First-principles data

## CeCuAs2 [P4/nmm, tetragonal]
r²SCAN results
mass density: 7.38 g/cm^3
formation energy ΔEcp relative to the most competing phases: -36 meV/atom
E_coh: 4.36 eV/atom
electronic DOS g(EF): 0.81 per eV per atom

## Heusler Rh2CuSn
GGA-PBEsol results
mass density: 11.21 g/cm^3
electronic DOS g(EF): 0.40 per eV per atom

## PrAuSi [P6_3/mmc, hexagonal]
r²SCAN results
mass density: 8.94 g/cm^3
formation energy ΔEcp relative to the most competing phases: -25 meV/atom
electronic DOS g(EF): 0.49 per eV per atom

## Sr2NiZrO6 [R-3, rhombohedral]
r2SCAN+U results
mass density: 5.80 g/cm^3
formation energy ΔEcp relative to the most competing phases: 45 meV/atom

## PbLaO2Br [Cmcm, orthorhombic]
r2SCAN+rVV10 results
mass density: 7.29 g/cm^3
formation energy ΔEcp relative to the most competing phases: 12 meV/atom
E_coh: 5.40 eV/atom

## tetragonal CsPb2Cl5 [I4/mcm]
r²SCAN results
mass density: 4.82 g/cm^3
formation energy ΔEcp relative to the most competing phases: -12 meV/atom
E_coh: 3.25 eV/atom

## LaRh [Cmcm, orthorhombic]
GGA-PBEsol results
mass density: 8.88 g/cm^3
electronic DOS g(EF): 0.45 per eV per atom

## Pt2Ge [I4/mmm, tetragonal]
r²SCAN results
mass density: 15.42 g/cm^3
formation energy ΔEcp relative to the most competing phases: -33 meV/atom
E_coh: 5.51 eV/atom
electronic DOS g(EF): 0.25 per eV per atom

## CdPbP14 [Pnma, orthorhombic]
r²SCAN results
mass density: 3.44 g/cm^3
formation energy ΔEcp relative to the most competing phases: -29 meV/atom
E_coh: 3.30 eV/atom

## RbYO2 [P6_3/mmc, hexagonal]
r²SCAN results
mass density: 5.02 g/cm^3
formation energy ΔEcp relative to the most competing phases: -117 meV/atom
E_coh: 5.59 eV/atom

## AlB2-type ZrB2 [P6/mmm]
GGA-PBE results
mass density: 6.07 g/cm^3
formation energy ΔEcp relative to the most competing phases: -353 meV/atom
E_coh: 7.25 eV/atom
electronic DOS g(EF): 0.10 per eV per atom
observed: density 6.1 g/cm³ (theoretical density), cohesive energy 7.11 eV per atom (hexagonal, atomization energy from thermochemical data at 298 K)

## double perovskite Ba2MgWO6
r²SCAN results
mass density: 7.20 g/cm^3
formation energy ΔEcp relative to the most competing phases: -54 meV/atom
E_coh: 6.09 eV/atom

## SrHf2Pd2 [I4/mmm, tetragonal]
r²SCAN results
mass density: 10.08 g/cm^3
formation energy ΔEcp relative to the most competing phases: 25 meV/atom
E_coh: 5.09 eV/atom
electronic DOS g(EF): 0.51 per eV per atom

## Cs2SeBr6 [Fm-3m, cubic]
r2SCAN+rVV10 results
mass density: 4.49 g/cm^3
formation energy ΔEcp relative to the most competing phases: -103 meV/atom
E_coh: 2.57 eV/atom

## Ni6InSb [Fm-3m, cubic]
r²SCAN results
mass density: 9.75 g/cm^3
E_coh: 4.19 eV/atom
electronic DOS g(EF): 0.627 per eV per atom

## Cs2Cd2O3 [C2/m, monoclinic]
r2SCAN+rVV10 results
mass density: 6.06 g/cm^3
formation energy ΔEcp relative to the most competing phases: 3 meV/atom
E_coh: 3.13 eV/atom

## Cs2LaGaO4 [I-4, tetragonal]
r²SCAN results
mass density: 5.13 g/cm^3
formation energy ΔEcp relative to the most competing phases: 56 meV/atom
E_coh: 4.78 eV/atom

## TiSe3 [P2_1/m, monoclinic]
vdW-DF-cx results
mass density: 5.25 g/cm^3
formation energy ΔEcp relative to the most competing phases: 170 meV/atom
electronic DOS g(EF): 0.50 per eV per atom

## PdAl3 [Pnma, orthorhombic]
r²SCAN results
mass density: 4.80 g/cm^3
formation energy ΔEcp relative to the most competing phases: 25 meV/atom
E_coh: 4.20 eV/atom
electronic DOS g(EF): 0.24 per eV per atom
observed: PdAl3 (phase not stated): density 4.583 g/cm³ (X-ray)

## TlCuSiTe4 [I-4, tetragonal]
r2SCAN+rVV10 results
mass density: 6.29 g/cm^3
formation energy ΔEcp relative to the most competing phases: 55 meV/atom
E_coh: 3.16 eV/atom

## NaBH3 [C2/m, monoclinic]
r²SCAN results
mass density: 1.28 g/cm^3
formation energy ΔEcp relative to the most competing phases: 2 meV/atom
E_coh: 3.22 eV/atom

## LaThAl3 [Cmcm, orthorhombic]
r²SCAN results
mass density: 5.72 g/cm^3
formation energy ΔEcp relative to the most competing phases: 42 meV/atom
E_coh: 4.57 eV/atom
electronic DOS g(EF): 0.47 per eV per atom

## MgRh6Ge4 [P-6m2, hexagonal]
r²SCAN results
mass density: 9.34 g/cm^3
formation energy ΔEcp relative to the most competing phases: 4 meV/atom
E_coh: 5.09 eV/atom
electronic DOS g(EF): 0.38 per eV per atom

## Na3AsOS3 [R3m]
r²SCAN results
mass density: 2.65 g/cm^3
formation energy ΔEcp relative to the most competing phases: 37 meV/atom
E_coh: 3.38 eV/atom

## Ba3HfTi2O9 [Cm, monoclinic]
r²SCAN results
mass density: 6.87 g/cm^3
formation energy ΔEcp relative to the most competing phases: 7 meV/atom
E_coh: 6.64 eV/atom

## La3Ac [Pm-3m]
GGA-PBE results
mass density: 6.87 g/cm^3
E_coh: 4.08 eV/atom
electronic DOS g(EF): 2.12 per eV per atom

## Li4Ba3As4 [Immm, orthorhombic]
r2SCAN+rVV10 results
mass density: 4.65 g/cm^3
formation energy ΔEcp relative to the most competing phases: -7 meV/atom
E_coh: 3.44 eV/atom

## β-FeSe [P4/nmm]
r2SCAN+rVV10 results
mass density: 5.33 g/cm^3
E_coh: 4.20 eV/atom
observed: density 6.7 g/cm³ (300 K), cohesive energy 707 kJ/mol (heats of formation)

## ZnWS4 [I-4, tetragonal]
r2SCAN+rVV10 results
mass density: 4.38 g/cm^3
formation energy ΔEcp relative to the most competing phases: 247 meV/atom
E_coh: 4.27 eV/atom

## Pd2Pt4Si3 [C2/m]
r²SCAN results
mass density: 12.90 g/cm^3
formation energy ΔEcp relative to the most competing phases: 23 meV/atom
E_coh: 5.71 eV/atom
electronic DOS g(EF): 0.27 per eV per atom

## Li2Al2TeO7 [R32, rhombohedral]
r2SCAN+rVV10 results
mass density: 3.37 g/cm^3
formation energy ΔEcp relative to the most competing phases: 288 meV/atom
E_coh: 4.92 eV/atom

## VMo3As [P4/nmm, tetragonal]
r²SCAN results
mass density: 8.90 g/cm^3
E_coh: 5.05 eV/atom
electronic DOS g(EF): 0.51 per eV per atom